Calculated properties

| formula | space group | case | functional | remark | energy of substitution [eV] |
|---|---|---|---|---|---|
| Ta4C2SbAs | P-6m2 | Ge substituting for As, 1 in 4 | r2SCAN+D3(BJ)-ATM+SOC | - | 0.61 |
| lithium vanadium selenide LiVSe₂ | #160 | Fe dopant on a vanadium site (Fe_V), 1 out of 7 | r2SCAN+rVV10 | doubtful: it includes the strain energy of another functional's geometry | 1.47 |